Calculated properties

HSE06 predicts that V_Ga near the interface of SiO<sub>2</sub> on polar Al<sub>0.25</sub>Ga<sub>0.75</sub>N surfaces (3.9 Å into Al<sub>0.25</sub>Ga<sub>0.75</sub>N from interface 2, N-polarity (000-1) face of Al<sub>0.25</sub>Ga<sub>0.75</sub>N touching SiO<sub>2</sub>, 4 bonds to N) (remark: one site in one model; a metastable level; the defect moves or rebonds away from this site; a broken-symmetry spin state; this method missed its lab check; includes rebonding) has a vertical transition level relative to the valence band maximum of Al<sub>0.25</sub>Ga<sub>0.75</sub>N, q = +2 → +1 of 2.91 eV, a reorganisation energy released in charge state +1 after vertical charge transition from +2 of 0.92 eV and a configuration coordinate displacement ΔQ for the +2/+1 transition of 11.6 amu^½ Å.